crystal & space group & case & functional & remark & result \\
\hline
TaNi & Pm-3m & - & PBEsol+SOC & - & density of states within about 0.2 eV of the Fermi level 1.339 states/eV per atom \\
CuMo$_8$ & I4/mmm & uniaxial strain ε = +1.5% along [110] & HSE06 hybrid DFT & - & density of states within about 0.2 eV of the Fermi level 0.558 states/eV per atom; energy relative to the unstrained cell 1.788 meV/atom; uniaxial stress, positive in tension 2.750 GPa \\
La2ZrSn2 & Immm & - & r2SCAN+D3(BJ)-ATM & - & density of states within about 0.2 eV of the Fermi level 0.860 states/eV per atom \\
AlBiS & Cmc2$_1$ & -3% equibiaxial strain in (001), other strain components zero & r2SCAN meta-GGA & - & density of states within about 0.2 eV of the Fermi level 0.119 states/eV per atom; mean in-plane stress, positive in tension -3.482 GPa \\
Mo4N3 & I4/mmm & - & SCAN & - & density of states within about 0.2 eV of the Fermi level 0.900 states/eV per atom \\
Cu2Si3 & P-3m1 & - & SCAN & - & density of states within about 0.2 eV of the Fermi level 0.337 states/eV per atom \\
AmO$_2$ & Fm$\bar{3}$m & - & DFT-LDA & doubtful & density of states within about 0.2 eV of the Fermi level 4.621 states/eV per atom; mean Fermi velocity 0.696 10⁵ m/s \\
Sr$_2$MnNbO$_6$ & Fm$\bar{3}$m & I4/mmm before relaxation & r2SCAN meta-GGA & - & density of states within about 0.2 eV of the Fermi level 0.166 states/eV per atom; spin polarisation near the Fermi level 100 %; largest spin moment on one atom 3.703 μB \\